At the PBEsol level, CdCsCO₃F in P6̄m2 (remark: without LO-TO splitting) shows a highest optical phonon frequency at Γ of 1450 cm⁻¹.
According to PET-OMat-S (machine-learned potential), CdAlPd₄Ca₄ in Pmmm (remark: without LO-TO splitting) has a highest optical phonon frequency at Γ of 252 cm⁻¹.
At the PET-OMat-S (machine-learned potential) level, Ag₅HfMg₄ in P4/mmm (remark: without LO-TO splitting) shows a highest optical phonon frequency at Γ of 228 cm⁻¹.
At the MACE-MPA-0 (machine-learned potential) level, CuSb₂PtO₆ in R3 (remark: without LO-TO splitting) shows a highest optical phonon frequency at Γ of 577 cm⁻¹.